Calculated properties

Within r2SCAN+rVV10, an isolated Pd adatom on Ru(0001) (remark: the program warned about an electronic state) is found to have an energy in the hcp hollow less that in the fcc hollow of -0.102 eV.